r²SCAN run on Ba3Y2F12 (P4/mbm) finished: one-dimensional rms displacement of Ba atoms at 298 K = 0.102 Å, one-dimensional rms displacement of Y atoms at 298 K = 0.096 Å, one-dimensional rms displacement of F atoms at 298 K = 0.128 Å